DFT results

hybrid DFT (HSE06) predicts that Si substituting for Sb in monoclinic SbSnTe₃ in P2₁/m, #11 (1/8 substitution) (remark: doubtful: it includes the strain energy of another functional's geometry) has a substitutional energy of 0.67 eV. DFT (LDA) predicts that a neutral H interstitial in tetragonal B₂PV₅ in I4/mcm, #140 (cell size N_atoms = 32) has an electronic density of states near the Fermi level (within about 0.4 eV) of 0.398 states/eV per atom. DFT-PBEsol gives a neutral Mo vacancy (8-fold site) in TiMo in Pmmn (32-atom cell) an electronic density of states near the Fermi level (within about 0.4 eV) of 1.047 states/eV per atom. DFT (r2SCAN) predicts that a neutral P vacancy (3-fold site) in monoclinic P₄Sr in P2₁/c, #14 (cell size N_atoms = 30) has a net spin magnetic moment per cell of 1 μB and a largest local spin magnetic moment μ_spin of 0.229 μB. r2SCAN+rVV10 gives monoclinic CdCl₄S₂Sn₂Zn in C2/m, #12 an average volume per atom of 23.5 A^3/atom. DFT-PBEsol gives hexagonal BiMn₂Te in P6̄m2, #187 an a-axis length of 4.161 Å and a lattice parameter c of 5.626 Å. hybrid DFT (HSE06) gives a (100) film of C₂CoSc (t ≈ 12 Å, outermost Co atoms replaced with Ni) a WF of 3.53 eV. TASK predicts that a neutral Zn antisite on the Sb site (4-fold site) in trigonal Ca₃Cu₂Sb₄Zn₂ in P3̄m1, #164 (cell size N_atoms = 44) has an electronic density of states near the Fermi level (within about 0.4 eV) of 0.153 states/eV per atom.